Computed values

* MgBe2S3 (#9): r²SCAN static relative permittivity 7
* AgPN2 (#122), pressure: 4 GPa: GGA-PBEsol static relative permittivity 11
* KCa2InCl6 (#146): GGA-PBEsol static relative permittivity 10
* Cd2Zn3S2Se3 (R3m): GGA-PBEsol (remark: doubtful) static relative permittivity 11
* alpha-Bi2O3 (P21/c): r²SCAN static relative permittivity 32; vs measured: static permittivity 18.2 (298 K, at 2 MHz)
* LaLuCu2O2Se2 (P4mm), +2% biaxial strain in the (100) plane: r²SCAN (remark: doubtful) static relative permittivity 25
* CsK4CuO2Se (#123), uniaxial strain ∥ [001]: +1.5%, transverse dimensions constant: GGA-PBEsol (remark: doubtful) static relative permittivity 9
* CdZn3Ge2O8 (R-3m): GGA-PBEsol (remark: doubtful) static relative permittivity 14
* Na2Li2CaP2 (#166): r²SCAN static relative permittivity 14
* CsK4Cl5 (#71): r²SCAN+D4 static relative permittivity 5
* Na3AsSe4 (I-42m), on the lattice of Na3SbSe4: GGA-PBEsol static relative permittivity 8
* Li2TiF6 (#162): r²SCAN+D3(BJ)-ATM static relative permittivity 10
* Ca2CdTeO6 (#146): r²SCAN static relative permittivity 12
* K2HSCl (#11): GGA-PBEsol static relative permittivity 6
* CsRbAuBi (#40), same cell size and shape as CsKAuBi: GGA-PBEsol (remark: doubtful) static relative permittivity 14
* orthorhombic MgSiO3 perovskite: r²SCAN static relative permittivity 16; vs measured: MgSiO3 (phase not stated): static permittivity 6 (ceramic, at 1 MHz)
* CdGeTeO6 (#149): GGA-PBEsol static relative permittivity 11
* BaCaOSe (#186), same cell size and shape as BaCaOS: GGA-PBEsol static relative permittivity 9
* Mg3V2O8 (#64): r²SCAN static relative permittivity 9; vs measured: static permittivity 9.1 (orthorhombic, ceramic, microwave frequency, sintered at 1050 C)
* Rb2ZnCdOSe2 (#8): r²SCAN static relative permittivity 10
* KRbZnSnTe4 (#23): r²SCAN+D3(BJ)-ATM (remark: doubtful) static relative permittivity 10
* RaSnCl3F3 (#1): GGA-PBEsol static relative permittivity 7
* Mg2ZnO3 (#164): GGA-PBEsol static relative permittivity 15
* MgCd2Zn2O5 (#44): r²SCAN (remark: doubtful) static relative permittivity 10